Simulation summary

r2SCAN+rVV10 run on single Pb atom on free-standing graphene with a mono-H-terminated divacancy (4 rim atoms, one H each), where it lands (remark: this method missed its lab check) finished: distance from the sheet's mid-plane = 2.15 Å
r2SCAN+rVV10 run on one Rh atom on free-standing pristine hexagonal bilayer SiO2, at the transition state for passing through finished: distance from the sheet's mid-plane = 1.48 Å, Bader charge of Rh = 0.05 e, Hirshfeld moment of Rh = 0.95 μB, net spin moment = 1 μB, shortest Rh-O distance = 2.48 Å, shortest Rh-Si distance = 2.98 Å
r2SCAN+rVV10 run on Ni adatom on porous free-standing graphene lacking one six-atom ring, with 6 in-plane N atoms taking the place of the rim atoms, where it lands (remark: this method missed its lab check) finished: distance from the sheet's mid-plane = 0.00 Å
r2SCAN+rVV10 run on one Y atom on substrate-free monolayer 1H-MoS2 with one vacant Mo site, where it lands (remark: this method missed its lab check) finished: distance from the sheet's mid-plane = 2.80 Å
rev-vdW-DF2 run on lone molybdenum atom on a free-standing one-layer 1H-NbS2 membrane with one vacant S column (two S atoms missing), at the transition state for passing through finished: distance from the sheet's mid-plane = 0.56 Å, Bader charge of Mo = 0.16 e, Hirshfeld moment of Mo = 0.00 μB, net spin moment = 0 μB, shortest Mo-Nb distance = 2.36 Å, shortest Mo-S distance = 2.49 Å
r2SCAN+rVV10 run on isolated Hf atom on substrate-free 1T-ZrS2 single layer with a cross-layer S vacancy pair on nearest-neighbour top and bottom sites, at the transition state for passing through finished: distance from the sheet's mid-plane = 0.43 Å, Bader charge of Hf = 1.14 e, Hirshfeld moment of Hf = 0.63 μB, net spin moment = 0 μB, shortest Hf-S distance = 2.44 Å, shortest Hf-Zr distance = 2.96 Å
r2SCAN+rVV10 run on lone hafnium atom on a free-standing one-layer 1H-WS2 membrane with one vacant S column (two S atoms missing), at the transition state for passing through finished: distance from the sheet's mid-plane = 0.39 Å, Bader charge of Hf = 1.64 e, Hirshfeld moment of Hf = 0.00 μB, net spin moment = 0 μB, shortest Hf-S distance = 2.33 Å, shortest Hf-W distance = 2.45 Å
r2SCAN+rVV10 run on one Al atom on defect-free freestanding single-layer 1H-WS2, where it lands (remark: this method missed its lab check) finished: distance from the sheet's mid-plane = 3.34 Å
r2SCAN+rVV10 run on one W atom on free-standing graphene with a Stone-Wales defect, where it lands (remark: this method missed its lab check) finished: distance from the sheet's mid-plane = 1.30 Å
r2SCAN+rVV10 run on Pd adatom on suspended single-layer 1H-MoS2 with a single Nb_Mo substitution, where it lands (remark: this method missed its lab check) finished: distance from the sheet's mid-plane = 2.84 Å
r2SCAN+rVV10 run on one Ga atom on free-standing pristine monolayer h-BN, where it lands (remark: this method missed its lab check) finished: distance from the sheet's mid-plane = 2.74 Å
r2SCAN+rVV10 run on isolated Au atom on substrate-free 1T-TiS2 single layer with a cross-layer S vacancy pair on nearest-neighbour top and bottom sites, at the transition state for passing through finished: distance from the sheet's mid-plane = 0.14 Å, Bader charge of Au = -0.51 e, shortest Au-Ti distance = 2.46 Å, shortest Au-S distance = 2.59 Å, deformation energy of the sheet = 0.69 eV
r2SCAN+rVV10 run on one Ag atom on substrate-free monolayer 1H-MoSe2 with one vacant Mo site, at its deepest site finished: distance from the sheet's mid-plane = 0.00 Å, Bader charge of Ag = 0.36 e, Hirshfeld moment of Ag = 0.41 μB, net spin moment = 5 μB, shortest Ag-Se distance = 2.65 Å
r2SCAN+rVV10 run on one Ag atom on free-standing monolayer h-BN with a six-atom hole (one ring), where it lands (remark: this method missed its lab check) finished: distance from the sheet's mid-plane = 0.00 Å
r2SCAN+rVV10 run on one calcium atom on a suspended hexagonal BN single layer with a four-atom nanopore centred on a missing B site, its three neighbours also missing, where it lands (remark: this method missed its lab check) finished: distance from the sheet's mid-plane = 1.06 Å
r2SCAN+rVV10 run on one Li atom on defect-free freestanding single-layer 1H-MoSe2, at the transition state for passing through finished: distance from the sheet's mid-plane = 0.43 Å, Bader charge of Li = 0.80 e, Hirshfeld moment of Li = 0.03 μB, net spin moment = 1 μB, shortest Li-Mo distance = 2.27 Å, shortest Li-Se distance = 2.28 Å
r2SCAN+rVV10 run on Zr adatom on porous free-standing graphene lacking one six-atom ring, with 6 in-plane N atoms taking the place of the rim atoms, where it lands (remark: this method missed its lab check) finished: distance from the sheet's mid-plane = 0.00 Å
r2SCAN+rVV10 run on isolated Bi atom on substrate-free 1T-ZrS2 single layer with a cross-layer S vacancy pair on nearest-neighbour top and bottom sites, at the transition state for passing through finished: distance from the sheet's mid-plane = 0.00 Å, Bader charge of Bi = -0.33 e, shortest Bi-Zr distance = 2.73 Å, deformation energy of the sheet = 1.40 eV
r2SCAN+rVV10 run on one Li atom on a free-standing pristine HfS2 monolayer with the octahedral 1T structure, at the transition state for passing through finished: distance from the sheet's mid-plane = 0.00 Å, Bader charge of Li = 0.83 e, shortest Li-S distance = 2.14 Å, shortest Li-Hf distance = 2.37 Å, deformation energy of the sheet = 2.41 eV
r2SCAN+rVV10 run on lone tin atom on a free-standing one-layer 1H-MoSe2 membrane with one vacant Se column (two Se atoms missing), where it lands (remark: this method missed its lab check) finished: distance from the sheet's mid-plane = 2.41 Å
r2SCAN+rVV10 run on single Ta adatom on a free-standing pristine GaS monolayer, where it lands (remark: this method missed its lab check) finished: distance from the sheet's mid-plane = 3.28 Å
r2SCAN+rVV10 run on W adatom on suspended single-layer 1H-MoS2 with a single Nb_Mo substitution, where it lands (remark: this method missed its lab check) finished: distance from the sheet's mid-plane = 2.91 Å
rev-vdW-DF2 run on lone palladium atom on a free-standing one-layer 1H-NbS2 membrane with one vacant S column (two S atoms missing), where it lands (remark: the same calculation in r2SCAN+rVV10 missed its lab check) finished: distance from the sheet's mid-plane = 1.34 Å
r2SCAN+rVV10 run on one Hf atom on defect-free freestanding single-layer 1H-MoTe2, at its deepest site finished: distance from the sheet's mid-plane = 0.00 Å, Bader charge of Hf = 1.54 e, Hirshfeld moment of Hf = 0.00 μB, net spin moment = 0 μB, shortest Hf-Mo distance = 2.60 Å, shortest Hf-Te distance = 2.71 Å
rev-vdW-DF2 run on one Bi atom on free-standing monolayer 1H-NbS2 with two S vacancies, one in each face and as close as they can be, at the transition state for passing through finished: distance from the sheet's mid-plane = 0.41 Å, Bader charge of Bi = -0.28 e, Hirshfeld moment of Bi = 0.00 μB, net spin moment = 0 μB, shortest Bi-Nb distance = 2.67 Å, deformation energy of the sheet = 2.65 eV
r2SCAN+rVV10 run on one Cu atom on defect-free freestanding single-layer 1H-MoS2, where it lands (remark: this method missed its lab check) finished: distance from the sheet's mid-plane = 2.74 Å
r2SCAN+rVV10 run on one W atom on free-standing monolayer 1H-WS2 with a vacancy of one W and all its six S neighbours, at the transition state for passing through finished: distance from the sheet's mid-plane = 0.31 Å, Bader charge of W = 0.35 e, Hirshfeld moment of W = 1.56 μB, net spin moment = 0 μB, shortest W-W distance = 2.89 Å, deformation energy of the sheet = 1.49 eV
r2SCAN+rVV10 run on isolated Al atom on substrate-free 1T-PtSe2 single layer with a cross-layer Se vacancy pair on nearest-neighbour top and bottom sites, where it lands (remark: this method missed its lab check) finished: distance from the sheet's mid-plane = 0.70 Å
r2SCAN+rVV10 run on Rh adatom on freestanding 1H-MoS2 (monolayer, ε = 4% biaxial tension) with one S vacancy on each side, nearest to each other, at the transition state for passing through finished: distance from the sheet's mid-plane = 0.00 Å, Bader charge of Rh = -0.62 e, Hirshfeld moment of Rh = 0.07 μB, net spin moment = 1 μB, shortest Rh-Mo distance = 2.33 Å, deformation energy of the sheet = 1.79 eV
rev-vdW-DF2 run on lone titanium atom on a free-standing one-layer 1H-TaS2 membrane with one vacant S column (two S atoms missing), at the transition state for passing through finished: distance from the sheet's mid-plane = 0.51 Å, Bader charge of Ti = 0.87 e, Hirshfeld moment of Ti = 0.00 μB, net spin moment = 0 μB, shortest Ti-Ta distance = 2.45 Å, shortest Ti-S distance = 2.52 Å
r2SCAN+rVV10 run on one Fe atom on free-standing monolayer h-BN with a four-atom hole (one N and its three neighbours) whose 6 rim atoms each carry one H, at the transition state for passing through finished: distance from the sheet's mid-plane = 0.00 Å, Bader charge of Fe = 0.21 e, Hirshfeld moment of Fe = 3.45 μB, net spin moment = 4 μB, shortest Fe-N distance = 2.11 Å, deformation energy of the sheet = 0.79 eV
r2SCAN+rVV10 run on one Re atom on free-standing monolayer 1H-MoS2 with two S vacancies, one in each face and as close as they can be, where it lands (remark: this method missed its lab check) finished: distance from the sheet's mid-plane = 1.40 Å